1. YRh2Bi2 in Pmmn, (010)-oriented surface, 9.5 Å film: r²SCAN work function 3.62 eV
2. Zr4CoPt in P4/mcc, (101) surface, 4.1 Å film: GGA-PBEsol work function 3.60 eV
3. ScHfAu4, (010) film, about 9 Å thick ({100} on the underlying tetragonal axes), with Pt for the outermost Au: GGA-PBEsol work function 4.26 eV
4. Ta2BSe2 in R-3m, sheet, 3 layers: TASK (remark: doubtful) work function 5.13 eV
5. Ta3W2Mo in Cmmm, (010)-oriented surface, 6.8 Å film: GGA-PBEsol work function 4.80 eV
6. RhPt, slab cut parallel to the (10-11) plane, about 9 Å thick ({533} on the underlying cubic axes), with Ag for the outermost Pt: mBEEF work function 4.74 eV
7. Ga5Ge in Cmmm, (010)-oriented surface, 6.0 Å film: GGA-PBEsol (remark: doubtful) work function 4.50 eV
8. Y2RuFe3 in P6_3/mmc, (10-10)-oriented surface, 8.7 Å film: GGA-PBEsol work function 2.99 eV
9. TiV2 in I4/mmm, (110)-oriented surface, 8.6 Å film: BEEF-vdW work function 4.72 eV
10. CePd2Si2 in I4/mmm, (100)-oriented surface, 4.1 Å film: PBEsol+SOC work function 4.13 eV
11. In2Te in P-3m1, (0001)-oriented surface, 11.0 Å film: LDA work function 4.09 eV
12. Sc2TiMnSi2 in P-4m2, (001)-oriented surface, 14.1 Å film: GGA-PBEsol work function 2.94 eV
13. Ag2H2F5 in Immm, (010)-oriented surface, 7.2 Å film: HSE (remark: doubtful) work function 7.88 eV
14. WRhPt in I4mm, (100)-oriented surface, 11.0 Å film: r²SCAN work function 4.49 eV
15. MgAu3Zn4 in C2/m, (010)-oriented surface, 5.5 Å film: BEEF-vdW work function 4.46 eV
16. TaNiGe in Pnma, (100)-oriented surface, 6.2 Å film: N12 work function 4.52 eV
17. CaLaPd4Ge2 in P-6m2, (11-20) surface, 4.3 Å film: GGA-PBEsol work function 3.55 eV
18. Ag5In2Sn2 in P-1, (010)-oriented surface, 10.2 Å film: HISS work function 4.11 eV
19. AuCoS2 in R-3m, (10-10)-oriented surface, 5.7 Å film: TASK work function 5.06 eV
20. MgScZnIn in F-43m, (110) surface, 12.0 Å film: HISS work function 4.25 eV
21. InSbTe2, substitutional sulfur impurity at the tellurium site (STe) (5-fold site) in a sheet, 1 in 16: HSE work function 4.02 eV
22. MgLa2N2 in I4/mmm, (100) surface, 9.3 Å film: r²SCAN work function 2.50 eV
23. Au2Cu13 in P-1, (010)-oriented surface, 10.8 Å film: HSE work function 4.41 eV
24. MgSc2Ir in P4/mmm, (110) surface, 8.8 Å film: TM work function 3.63 eV